Simulation summary

## OsYNa2O6 in P21/c
r2SCAN meta-GGA results
sizes of spin moments (with spin-orbit coupling, Os): 0.26 μB

## PbEuI4 in P2/m
r2SCAN+rVV10 results
hole mass (along b): 10 m_e

## Pd2TmGe in Pnma
r2SCAN meta-GGA results
absorption of a small sphere in water (400 to 700 nm): 16 μm²/μm³
absorption of a small sphere in water (700 to 1350 nm): 4.9 μm²/μm³

## Ba4P2O in I4mm
r2SCAN+rVV10 results
electron density of states mass: 0.35 m_e
effective density of conduction states at 300 K: 5.2e+18 per cm³
distance to the next conduction band: 0.52 eV
hole mass: 0.48 m_e
hole density of states mass: 0.98 m_e
effective density of valence states at 300 K: 2.4e+19 per cm³

## Ca3Pd4In4 in Immm
r2SCAN meta-GGA results
unscreened plasma energy of free electrons: 4.39 eV
least unscreened plasma energy over polarisations: 4.03 eV
lowest plasmon: 10.97 eV
plasmonic quality −ε1/ε2 at 633 nm: 0.76
sunlight absorbed by an opaque piece: 34 %
daylight through a 10 nm film: 36 %

## AgBi2SnSe5 in Cmc21
r2SCAN+rVV10 results
volume: 27.0 Å³ per atom

## UIn2SrSe4 in P2/m
r2SCAN+rVV10 results
hole mass (normal to the ab plane): 0.59 m_e
hole mass (along b): 0.77 m_e
hole mass (along a): 2.2 m_e

## CoSr2N in P4/mmm
r2SCAN+rVV10 results
field gradient Vzz (Sr): -15.5 ×10²¹ V/m²
field gradient's asymmetry (Sr): 0.16
quadrupole coupling size (Sr): 114 MHz
highest NQR line (Sr): 19.0 MHz
field gradient Vzz (Co): 0.26 ×10²¹ V/m²
field gradient's asymmetry (Co): 0.39